| Formula | Symmetry | Theory | Result |
|---|---|---|---|
| Ag3Ge5P6 | I-43m | r2SCAN meta-GGA | density 5.21 g/cm^3; energy above the lowest-energy combination of other phases -13 meV per atom; cohesive energy 3.50 eV/atom |
| Y16AlSi11 | P-4 | r2SCAN meta-GGA | density 4.26 g/cm^3; energy above the lowest-energy combination of other phases 39 meV per atom; cohesive energy 5.09 eV/atom; D(EF) 0.28 per eV per atom |
| hafnium pyrovanadate (HfV2O7) | P2_1/c | r2SCAN meta-GGA | density 3.55 g/cm^3; energy above the lowest-energy combination of other phases -42 meV per atom; cohesive energy 6.47 eV/atom |
| Tl2SrTe2 | R-3m | optB86b-vdW | density 6.86 g/cm^3; energy above the lowest-energy combination of other phases 30 meV per atom |